Simulation summary

hexagonal MoP (P6̄m2, #187), +1.5% biaxial (0001) strain at constant perpendicular cell length by DFT-r2SCAN → mean distance to the nearest neighbour 2.475 Å, shortest distance from P to its first shell of neighbours 2.475 Å, longest distance from P to its first shell of neighbours 2.475 Å
hexagonal ScTe (P6₃/mmc, #194), +1.6% biaxial (0001) strain at constant perpendicular cell length by DFT-r2SCAN → mean distance to the nearest neighbour 2.950 Å, shortest distance from Te to its first shell of neighbours 2.928 Å, longest distance from Te to its first shell of neighbours 3.015 Å
rhombohedral ordered Sn₀.₂₅Ge₀.₇₅ (R3m, #160), +1.5% biaxial (0001) strain at constant perpendicular cell length by DFT-r2SCAN → mean distance to the nearest neighbour 2.531 Å, shortest distance from Sn to its first shell of neighbours 2.623 Å, longest distance from Sn to its first shell of neighbours 2.668 Å
triclinic In₄S₂Te₃Se (P1, #1), +2% biaxial (010) strain at constant perpendicular cell length by DFT-HSE06 → mean distance to the nearest neighbour 2.562 Å, shortest distance from Te to its first shell of neighbours 2.820 Å, longest distance from Te to its first shell of neighbours 2.863 Å
LaCu4In2 (I4/mmm), on the lattice of LaPd4In2 by DFT-r2SCAN → mean distance to the nearest neighbour 2.666 Å, mean distance from the Cu site to its 9 nearest neighbours 2.887 Å
orthorhombic NiSi (Pnma, #62), +2% uniaxial deformation along [100], cell otherwise fixed by DFT-r2SCAN → mean distance to the nearest neighbour 2.278 Å, shortest distance from Ni to its first shell of neighbours 2.278 Å, longest distance from Ni to its first shell of neighbours 2.707 Å
monoclinic NaO₃ (P2₁, #4), at a pressure of 10 GPa by DFT-r2SCAN → mean distance to the nearest neighbour 1.561 Å, shortest distance from O to its first shell of neighbours 1.335 Å, longest distance from O to its first shell of neighbours 1.342 Å
Cu3Au-type ZnPt₃, in the CoPt₃ lattice by DFT-r2SCAN → mean distance to the nearest neighbour 2.737 Å, mean distance from the Zn site to its 12 nearest neighbours 2.737 Å
RbMgH2F (P4/mmm), +2.25% uniaxial strain along [110], other dimensions held by DFT-r2SCAN → mean distance to the nearest neighbour 2.221 Å, shortest distance from F to its first shell of neighbours 2.049 Å, longest distance from F to its first shell of neighbours 2.049 Å
orthorhombic Hf₂TiGeO₈ (C222, #21), in the Hf₂SnGeO₈ lattice by DFT-r2SCAN → mean distance to the nearest neighbour 1.971 Å, mean distance from the Ti site to its 6 nearest neighbours 1.999 Å
B2 VRu (Pm3̄m, #221), +3% biaxial (110) strain at constant perpendicular cell length by DFT-r2SCAN → mean distance to the nearest neighbour 2.612 Å, shortest distance from Ru to its first shell of neighbours 2.612 Å, longest distance from Ru to its first shell of neighbours 2.664 Å
rhombohedral CdGa₄Sb₄Te (R3m, #160), in the CdGa₄Sb₄Se lattice by DFT-r2SCAN → mean distance to the nearest neighbour 2.633 Å, mean distance from the Te site to its 4 nearest neighbours 2.738 Å
Hg2Zn2Se3Te (Pm), on the lattice of Cd2Zn2Se3Te by DFT-r2SCAN → mean distance to the nearest neighbour 2.523 Å, mean distance from the Hg site to its 4 nearest neighbours 2.672 Å
tetragonal Ti₄RhPd (P4/mmm, #123), -3% biaxial (001) strain at constant perpendicular cell length by DFT-r2SCAN → mean distance to the nearest neighbour 2.659 Å, shortest distance from Pd to its first shell of neighbours 2.686 Å, longest distance from Pd to its first shell of neighbours 3.391 Å
cubic Hg₃PtSn₈ (Pm3̄m, #221), in the Zn₃PtSn₈ lattice by DFT-r2SCAN → mean distance to the nearest neighbour 2.804 Å, mean distance from the Hg site to its 8 nearest neighbours 2.906 Å
cubic Nb₆SbAl (Pm3̄, #200), in the Nb₆WAl lattice by DFT-r2SCAN → mean distance to the nearest neighbour 2.619 Å, mean distance from the Sb site to its 12 nearest neighbours 2.921 Å
trigonal ZnZr (P3̄m1, #164), in the MgZr lattice by DFT-r2SCAN → mean distance to the nearest neighbour 3.170 Å, mean distance from the Zn site to its 12 nearest neighbours 3.193 Å
cubic In₄Co₄BiSb₃ (P4̄3m, #215), +2% uniaxial deformation along [110], cell otherwise fixed by DFT-r2SCAN → mean distance to the nearest neighbour 2.666 Å, shortest distance from Bi to its first shell of neighbours 2.755 Å, longest distance from Bi to its first shell of neighbours 3.127 Å
tetragonal La₃FeGe (P4mm, #99) by DFT-r2SCAN (remark: doubtful) → mean distance to the nearest neighbour 2.675 Å
La3O2S (P-3m1), on the lattice of La3N2S by DFT-r2SCAN → mean distance to the nearest neighbour 2.700 Å, mean distance from the O site to its 6 nearest neighbours 2.658 Å
Mg2Sc2S2Se3 (P-3m1), on the lattice of Mg2Ga2S2Se3 by HSE06+D3 → mean distance to the nearest neighbour 2.461 Å, mean distance from the Sc site to its 4 nearest neighbours 2.483 Å
orthorhombic WMoRu₄Rh₂ (Amm2, #38), in the WMoRu₄Ag₂ lattice by DFT-r2SCAN → mean distance to the nearest neighbour 2.707 Å, mean distance from the Rh site to its 12 nearest neighbours 2.767 Å
La6InAgZn4 (I4/mmm), on the lattice of Y6InAgZn4 by DFT-r2SCAN → mean distance to the nearest neighbour 3.101 Å, mean distance from the La site to its first shell of neighbours 3.300 Å
hexagonal Rb₂AgAuTe₂ (P6̄m2, #187), in the K₂AgAuTe₂ lattice by DFT-r2SCAN → mean distance to the nearest neighbour 3.048 Å, mean distance from the Rb site to its 12 nearest neighbours 3.661 Å
monoclinic BaZrAs₂O₈ (C2/m, #12), in the BaTiAs₂O₈ lattice by DFT-HSE06 → mean distance to the nearest neighbour 1.791 Å, mean distance from the Zr site to its 6 nearest neighbours 2.061 Å
monoclinic ordered HgSe₀.₅S₀.₅ (C2/m, #12), in the Pb₂SeS lattice by DFT-r2SCAN → mean distance to the nearest neighbour 2.524 Å, mean distance from the Hg site to its 6 nearest neighbours 3.112 Å
TaAu2Al (P63/mmc), on the lattice of ZrAu2Al by DFT-r2SCAN → mean distance to the nearest neighbour 2.735 Å, mean distance from the Ta site to its 8 nearest neighbours 2.921 Å
inverse perovskite Ti₃InN, +4.5% uniaxial deformation along [001], cell otherwise fixed by DFT-r2SCAN → mean distance to the nearest neighbour 2.282 Å, shortest distance from In to its first shell of neighbours 2.956 Å, longest distance from In to its first shell of neighbours 3.024 Å
BaAgGa3 (I4mm), +2.4% biaxial strain in the (001) plane, other dimensions held by DFT-r2SCAN → mean distance to the nearest neighbour 2.881 Å, shortest distance from Ag to its first shell of neighbours 2.708 Å, longest distance from Ag to its first shell of neighbours 2.746 Å
tetragonal CuAlTe₂ (I4̄2d, #122), -2.4% biaxial (001) strain at constant perpendicular cell length by DFT-HSE06 → mean distance to the nearest neighbour 2.567 Å, shortest distance from Al to its first shell of neighbours 2.598 Å, longest distance from Al to its first shell of neighbours 2.598 Å
Y2CN2O2 (P-3m1), +3% biaxial strain in the (0001) plane, other dimensions held by DFT-r2SCAN → mean distance to the nearest neighbour 1.832 Å, shortest distance from C to its first shell of neighbours 1.234 Å, longest distance from C to its first shell of neighbours 1.234 Å
InGa2P2Sb (Cm), on the lattice of InGa2As2Sb by DFT-r2SCAN → mean distance to the nearest neighbour 2.517 Å, mean distance from the P site to its 4 nearest neighbours 2.539 Å